Calculations on TlSbTeO$_{6}$(11$\bar{2}$0) (#149) (5.3 Å film) with HSE06 yield an ionization potential of 7.56 eV.

Calculations on the (110) surface of LaYAgCu (F-43m) (5.1 Å film) with r²SCAN yield an electron work function of 2.90 eV.

With r²SCAN, we obtain for VPdAu(100) (#107) (11.0 Å film) a mean nearest-neighbour distance of 2.550 Å, a height difference between the highest and lowest nuclei in the film of 9.776 Å and a shortest interatomic distance of 2.256 Å.

Calculations on neutral H$_{i}$ in CoPd$_{7}$ (#225) (32-atom cell) with GGA-PBEsol yield an average DOS within approximately ±0.4 eV of the Fermi level of 1.402 states/eV per atom, a spin polarization ratio near the Fermi energy of -40.16 %, a cell spin magnetic moment of 18.16 μB and a highest spin magnetic moment among all atomic sites of 2.192 μB.

Calculations on Fe$_{5}$Sn(010) (#12) (8.2 Å film) with HSE12s yield an electron work function of 4.25 eV.

Calculations on ordered YAs$_{0.2}$Sb$_{0.8}$ (#139) with r2SCAN+rVV10 yield an average DOS within approximately ±0.2 eV of the Fermi level of 0.095 states/eV per atom.

Calculations on Sr$_{4}$Au$_{2}$N (#139) with HSE06 yield an average DOS within approximately ±0.2 eV of the Fermi level of 0.369 states/eV per atom.

With r²SCAN, we obtain for the (110) surface of TiFeIrGa (F-43m) (8.4 Å film) (remark: doubtful) an average DOS within approximately ±0.2 eV of the Fermi level of 0.731 states/eV per atom, a spin polarization ratio near the Fermi energy of -26.38 % and a highest spin magnetic moment among all atomic sites of 2.630 μB.